Within r²SCAN+SOC, BiFI$_{2}$ (Immm, No. 71) is found to have a spin-splitting energy ΔE (VB) of 0.00 meV, a linear-in-k valence-band spin-splitting parameter of 0.00 eV Å, a spin splitting Δ$_{CB}$ of 0.00 meV and a spin-splitting strength α in the conduction band of 0.00 eV Å. Within r²SCAN+SOC, B$_{2}$CdH$_{8}$ (P4$_{2}$nm, No. 102) is found to have a spin-splitting energy ΔE (VB) of 0.00 meV and a spin splitting Δ$_{CB}$ of 0.00 meV. K2Sn(AsO4)2 (P-3) was studied in r²SCAN+SOC, where its spin-splitting energy ΔE (VB) equals 0.00 meV, its linear-in-k valence-band spin-splitting parameter equals 0.00 eV Å, its spin splitting Δ$_{CB}$ equals 0.00 meV and its spin-splitting strength α in the conduction band equals 0.00 eV Å. Within r²SCAN+SOC, C$_{5}$H$_{13}$N$_{3}$O$_{4}$S (P-1, No. 2) is found to have a spin-splitting energy ΔE (VB) of 0.00 meV, a linear-in-k valence-band spin-splitting parameter of 0.00 eV Å, a spin splitting Δ$_{CB}$ of 0.00 meV and a spin-splitting strength α in the conduction band of 0.00 eV Å. Rb2La2CeS6 (C2/m) was studied in r²SCAN+SOC, where its spin-splitting energy ΔE (VB) equals 0.00 meV, its linear-in-k valence-band spin-splitting parameter equals 0.00 eV Å, its spin splitting Δ$_{CB}$ equals 0.00 meV and its spin-splitting strength α in the conduction band equals 0.00 eV Å. Within r²SCAN+SOC, C24H36F3NO2 (P1) is found to have a spin-splitting energy ΔE (VB) of 0.00 meV and a spin splitting Δ$_{CB}$ of 0.00 meV. LiInAs (lithium indium arsenide) (P-3m1, No. 164) was studied in r²SCAN+SOC, where its spin-splitting energy ΔE (VB) equals 0.00 meV, its linear-in-k valence-band spin-splitting parameter equals 0.00 eV Å, its spin splitting Δ$_{CB}$ equals 0.00 meV and its spin-splitting strength α in the conduction band equals 0.00 eV Å. Within r²SCAN+SOC, C$_{14}$H$_{9}$IN$_{2}$ (P-1, No. 2) is found to have a spin-splitting energy ΔE (VB) of 0.00 meV, a linear-in-k valence-band spin-splitting parameter of 0.00 eV Å, a spin splitting Δ$_{CB}$ of 0.00 meV and a spin-splitting strength α in the conduction band of 0.00 eV Å.